DFT results

Zr6PdN [P-1] was studied in r²SCAN, where its main component V_zz of the EFG tensor at N equals 1.18 ×10²¹ V/m², its N quadrupolar asymmetry parameter η_Q equals 0.69, its modulus of the nitrogen nuclear quadrupole coupling e²Qq/h equals 0.585 MHz and its highest N NQR frequency equals 0.539 MHz.
Within r²SCAN+U, ZnNiCoF₆ [P3̄1c] is found to have a main component V_zz of the EFG tensor at Zn of 1.28 ×10²¹ V/m², a Zn quadrupolar asymmetry parameter η_Q of 0.00, a modulus of the zinc nuclear quadrupole coupling e²Qq/h of 3.77 MHz, a highest Zn NQR frequency of 1.13 MHz, a main component V_zz of the EFG tensor at Ni of -0.152 ×10²¹ V/m² and a Ni quadrupolar asymmetry parameter η_Q of 0.00.
Within r²SCAN+rVV10, Ba₂AgAs₃ [Fmmm] is found to have a main component V_zz of the EFG tensor at Ag of 12.5 ×10²¹ V/m² and an Ag quadrupolar asymmetry parameter η_Q of 0.80.
CuCd₂(AsO₄)₂ [P1̄] was studied in r²SCAN+U, where its main component V_zz of the EFG tensor at Cu equals -10.5 ×10²¹ V/m², its Cu quadrupolar asymmetry parameter η_Q equals 0.04, its modulus of the copper nuclear quadrupole coupling e²Qq/h equals 55.7 MHz, its highest Cu NQR frequency equals 27.8 MHz, its main component V_zz of the EFG tensor at Cd equals 7.30 ×10²¹ V/m² and its Cd quadrupolar asymmetry parameter η_Q equals 0.61.
Within r²SCAN+U, Y₂Mo₂O₇ [I4₁/a] is found to have a main component V_zz of the EFG tensor at Y of -10.9 ×10²¹ V/m², an Y quadrupolar asymmetry parameter η_Q of 0.69, a main component V_zz of the EFG tensor at Mo of 11.9 ×10²¹ V/m², a Mo quadrupolar asymmetry parameter η_Q of 0.56, a modulus of the molybdenum nuclear quadrupole coupling e²Qq/h of 6.32 MHz and a highest Mo NQR frequency of 1.80 MHz.
LiFeAlH6 [P63] was studied in r²SCAN, where its main component V_zz of the EFG tensor at Al equals 4.28 ×10²¹ V/m², its Al quadrupolar asymmetry parameter η_Q equals 0.00, its modulus of the aluminum nuclear quadrupole coupling e²Qq/h equals 15.2 MHz and its highest Al NQR frequency equals 4.55 MHz.
TiTaSe₄ [P2/m] was studied in r²SCAN+rVV10, where its main component V_zz of the EFG tensor at Ti equals -3.12 ×10²¹ V/m², its Ti quadrupolar asymmetry parameter η_Q equals 0.20, its modulus of the titanium nuclear quadrupole coupling e²Qq/h equals 18.6 MHz, its highest Ti NQR frequency equals 3.98 MHz, its main component V_zz of the EFG tensor at Ta equals -15.3 ×10²¹ V/m² and its Ta quadrupolar asymmetry parameter η_Q equals 0.24.
Within r²SCAN, RuRh₂Zn [P4/mmm] is found to have a main component V_zz of the EFG tensor at Ru of -3.77 ×10²¹ V/m², a Ru quadrupolar asymmetry parameter η_Q of 0.00, a modulus of the ruthenium nuclear quadrupole coupling e²Qq/h of 42.0 MHz, a highest Ru NQR frequency of 12.6 MHz, a main component V_zz of the EFG tensor at Rh of 3.07 ×10²¹ V/m² and a Rh quadrupolar asymmetry parameter η_Q of 0.00.